FePI (Pmn2_1) was studied in HSE06, where its theoretical lowest direct bandgap equals 1.462 eV.
Within PBE+D3(BJ), Se5Te (C2) (+1.5% biaxial strain in the (010) plane) is found to have a maximum distance from Te to its first-shell neighbors of 2.675 angstrom and a strain perpendicular to the (010) plane of -1.341 %.
In2NAs (P3m1) was studied in SCAN, where its DOS near E_F (about ±0.2 eV) equals 0.174 states/eV per atom.
Within r2SCAN, ordered Mg0.5Zn0.5ZrO3 (Cm) (remark: doubtful) is found to have a hole effective mass m_h* harmonically averaged over directions of 4.630 m0.